Simulation summary

formula  space group  system  functional  remark  result
3R-MoS2  R3m  H on S's site, on the 3a site with 3 Mo neighbours at a mean 2.40 Å  r2SCAN+rVV10 with HSE06 band edges  this method missed its lab check  donor level (+/0) above E_v 0.26 eV; donor level (+/0) below E_c 1.17 eV; acceptor level (0/-) above E_v 0.81 eV; acceptor level (0/-) below E_c 0.62 eV
Ge (Fd-3m) with Te on 0.781% of the Ge sites (3.4×10²⁰ cm⁻³)  -  periodic array of neutral dopants, at the undoped r2SCAN lattice, no spin-orbit coupling, conduction band edge taken at L  HSE06 on r2SCAN geometries  not checked against measurements; dopant states pin the Fermi level, so the carrier count is an estimate  Fermi energy measured from the bottom of the conduction band for rigid filling of the undoped host bands with as many electrons 0.381 eV; rigid-band density of states at the Fermi level of the undoped host at the same electron concentration 4.1e+21 per eV per cm³
gas-phase dissociative ionization e⁻ + RhCp(CO)(PF3) → RhCp(PF3) + CO⁺ + 2 e⁻  -  -  PBE0-D3(BJ)//ωB97X-D3(BJ)  not checked against measurements; a ground state's spin is unsure  E_th (thermochemical, 0 K) 16.52 eV
HfZrO4  Pc  C on O's site next to a vacancy of O, an ordered alloy, in its lowest form at each charge  DFT-r2SCAN  not checked against measurements  relaxation volume in charge state +2 with the Fermi level at the valence band maximum 3.5 Å³; charge-state +2 relaxation volume, Fermi level pinned to the conduction band edge 7.6 Å³; linear strain dependence of the formation energy under in-plane biaxial tension on (001), defect charge +2, Fermi level pinned at the valence band edge -58 meV/%; strain coefficient of the formation energy for uniaxial stress along [100], tension positive, charge state q = +2, E_F = VBM -6 meV/%
wet-etch step in which H3PO4 in water breaks the Si-O bond of the SiO2 cluster model Si(OSiH3)2(OH)-OSiH3  -  3 added explicit waters, c(etchant) = 1 mol/L, associative path instead of the lowest path located  ωB97M-V/C-PCM//B3LYP-D4  this method missed its lab check  free energy of activation ΔG_act (25 °C, max. rise from reactants or any prior minimum) 92.2 kJ/mol
CH3OH* → CH2OH* + H* on W(110)  -  -  optB88-vdW//rev-vdW-DF2  not checked against measurements  Δ_rE for separately adsorbed species -0.48 eV
Nb (niobium)  Im-3m, cubic  [110] tensile deformation with full transverse and shear relaxation  DFT-r2SCAN  the structure may change to another form before the highest stress  transverse strain ε_[001] under an applied tensile strain of 3.1% 0.3 %; transverse strain ε_[001] under an applied tensile strain of 3.8% 0.3 %; transverse strain ε_[001] under an applied tensile strain of 5% 0.1 %; transverse strain ε_[001] under an applied tensile strain of 7.5% -0.7 %; transverse strain ε_[001] under an applied tensile strain of 10% -1.4 %; transverse strain ε_[001] under an applied tensile strain of 12.5% -1.9 %
bare NiSi(010), in the setting Pnma, whose b is the shortest axis versus amorphous SiO2 with 4.1 OH per nm²  -  initial uptake of HfCl4 after the inhibitor butanethiol (100 Pa; a full layer wherever it stays), precursor partial pressure 10 Pa  transition-state theory on optB88-vdW//r2SCAN+rVV10 (no better than guessing on published processes)  r2SCAN+rVV10 missed its lab check on sticking probabilities; first steps on ideal surfaces, not a film's selectivity; one patch of a glass that a learned potential made; the limits are for a further step that takes 1 s or no time; the slab has a lower form; this approach missed its lab check on selectivity; uptake on NiSi(010) may be too low  lower limit of log10 of the uptake rate on NiSi(010) over that on SiO2 at 150 °C -7.5; lower limit of log10 of the uptake rate on NiSi(010) over that on SiO2 at 250 °C -9.4; lower limit of log10 of the uptake rate on NiSi(010) over that on SiO2 at 350 °C -10.5; upper bound of the log10 uptake-rate ratio of NiSi(010) to SiO2 at 150 °C -4.1; upper bound of the log10 uptake-rate ratio of NiSi(010) to SiO2 at 250 °C -4.3; upper bound of the log10 uptake-rate ratio of NiSi(010) to SiO2 at 350 °C -4.3
CO2 adsorbed on α-quartz SiO2(0001) with 9.7 geminal silanols per nm²  -  coverage 0.70 per nm², intact  RPBE-D3//r2SCAN+rVV10  the same calculation in r2SCAN+rVV10 missed its lab check  energy of adsorption, negative when adsorption is favorable -0.18 eV
the Σ9 (5 5 11)/(1 1 13)[1-10] asymmetric tilt grain boundary in diamond-cubic Si  -  -  DFT-r2SCAN  not checked against measurements; a lower structure may exist  excess energy of the grain boundary per unit area 0.862 J/m2; ΔV/A 0.23 Å
Cl adsorbed on clean Cu(100), coverage 11.8 nm⁻²  -  1.01 nm² surface cell  rev-vdW-DF2//r2SCAN+rVV10  a rebuilt layer, which a real surface needn't reach; r2SCAN+rVV10 missed its lab check on level shifts  E_vac − E_F 5.94 eV; shift in work function (ΔΦ) caused by the surface modification 1.18 eV
pristine α-Al2O3(0001)  -  surface Al atom (bonded to 3 O, and to O of the adsorbate; 0.3 Å above the adsorbate-free surface's top heavy atom) beside intact adsorbed CO2, adsorption density 0.73 nm⁻²  PBEsol ΔSCF on r2SCAN+rVV10 geometries  -  XPS chemical shift of Al 2p3/2 from the substrate component 0.50 eV
isolated system of one neutral molybdenum atom and one neutral tungsten atom  -  lowest state found, impact parameter b = 0, vs. E_cm  scalar-relativistic ωB97M-V  not checked against measurements; lacks spin-orbit coupling, which matters here  distance of closest approach at 1 eV 1.672 Å; distance of closest approach at 3 eV 1.618 Å; distance of closest approach at 10 eV 1.507 Å; distance of closest approach at 30 eV 1.355 Å; distance of closest approach at 100 eV 1.145 Å
gas-phase dissociative ionization e⁻ + BMe2Br → BMeBr⁺ + CH3 + 2 e⁻  -  -  PBE0-D3(BJ)//ωB97X-D3(BJ)  not checked against measurements  E_th (thermochemical, 0 K) 11.05 eV
charge-compensated Dy-doped HfO2, space group Pbcn (No. 60), 6.25% cation-site doping, 1.56% of O sites vacant  -  0 GPa, Hf30Dy2O63 quasirandom supercell, single configuration  HSE06 on r2SCAN+rVV10 geometries  not checked against measurements  ΔE vs. Pca2_1 30.4 meV per formula unit
gallium zinc oxide (amorphous, 1 Ga per 1 Zn)  -  O atom (bonded to 3 Ga; 2.50 Å from the defect) at an O vacancy holding one H (charge -1; as H on metal; the missing O was bonded to 3 Ga; nearest metals Ga at 1.8 Å, Ga at 1.9 Å, Ga at 2.3 Å, Zn at 3.1 Å and Zn at 3.2 Å)  HSE06 on r2SCAN geometries  such values missed their lab check; a learned potential made the glass; metals trap two of the electrons, and in HSE06 such forms are almost never as stable as charge +1  ¹⁷O C_Q 5.35 MHz